We ran PBEsol ΔSCF on r²SCAN+rVV10 geometries on a C atom (in C10H25HfN2O; bonded to O and 3 C) of the adsorbed product of the step O-Hf(NEtMe)3* + tBuOH → O-Hf(NEtMe)2(OtBu)* + HNEtMe (earlier: Hf(NEtMe)4 binds at O-H and loses NEtMe as HNEtMe) on hydroxylated α-cristobalite SiO$_2$(101) (single silanols, 4.9 OH/nm²) (coverage = 0.61/nm2) (remark: its lab check passed, but had no case like this; the product may have lower forms) and found that its C 1s XPS peak position on a binding-energy scale zeroed at the adsorbate-free surface's vacuum level and calibrated with one measured line is 291.83 eV.